First-principles data

Ba2Cd4InSi3 in P-4m2, on the lattice of Ba2Ag4InSi3
functional: r2SCAN
nearest-neighbor distance averaged over all atoms: 2.796 Å
average Cd-site bond length (first coordination sphere): 2.708 Å

Pt3AuZn4 in P4/mmm, +1.5% uniaxial strain along [100], other dimensions held
functional: r2SCAN
nearest-neighbor distance averaged over all atoms: 2.679 Å
shortest Zn–neighbor distance in the first coordination shell: 2.653 Å
d_max from Zn to its first coordination shell: 2.915 Å

Ca2W2N5 in C2/m, on the lattice of Sr2W2N5
functional: PBEsol
nearest-neighbor distance averaged over all atoms: 2.006 Å
mean Ca-site bond distance (CN = 5): 2.626 Å

AgCuAu2Sn2 in Immm, +2% uniaxial strain along [100], other dimensions held
functional: r2SCAN
nearest-neighbor distance averaged over all atoms: 2.763 Å
shortest Cu–neighbor distance in the first coordination shell: 2.766 Å
d_max from Cu to its first coordination shell: 3.030 Å